Calculated properties

Calculations on the Va_In (q = 0) defect (site 2 of 2) in MgIn2GeO6 (R3) (cell size N_atoms = 40) with DFT (r2SCAN) yield an average nearest-neighbor outward relaxation at the defect site of 0.146 angstrom and a maximum host-atom displacement Δr_max of 0.181 angstrom.
Calculations on AuAgIn(100) (I4mm) (film thickness 10.7 Å) with DFT (PBEsol) yield a D(E) averaged from about 0.2 eV below to about 0.2 eV above E_F of 0.303 states/eV per atom.
With DFT (r2SCAN), we obtain for the Y_Hf defect in HfTa3C2 (P-3m1) (substituted fraction x = 1/6) a D(E) averaged from about 0.4 eV below to about 0.4 eV above E_F of 0.495 states/eV per atom.
With DFT (r2SCAN), we obtain for the Ga_V (q = 0) defect (site 2 of 2) in V3GaN (Cmcm) (cell size N_atoms = 30) an average nearest-neighbor outward relaxation at the defect site of 0.049 angstrom and a maximum host-atom displacement Δr_max of 0.086 angstrom.
With PBEsol+SOC, we obtain for the Sc_W defect in scheelite CaWO4 (substituted fraction x = 1/8) a cell spin magnetic moment of 2.999 μB, a maximum local spin moment of 0.498 μB and a maximum absolute local orbital moment of 0.004 μB.
Calculations on ordered VCoSi0.25Ge0.75 (P-43m) with DFT (PBEsol) (remark: doubtful) yield a static ε_r of 43.
With DFT (r2SCAN), we obtain for N substituting for O (site 1 of 3) in Cd2Mn3O8 (C2/m) (1 in 16) (remark: not the ground state; doubtful) a unit-cell parameter a of 10.74 angstrom, a unit-cell edge length b of 5.811 angstrom, a unit cell dimension c of 4.948 angstrom, an average distance from the dopant site to its 3 nearest neighbors of 1.896 angstrom and a change in average atomic volume of 0.261 %.
Calculations on Ba2CrO3F(100) (P4/nmm) (film thickness 5.9 Å) with PBEsol+DMFT yield a highest long-lived on-site d-electron moment in the paramagnetic (PM) phase of 2.914 μB and a largest instantaneous d-electron local moment of 3.043 μB.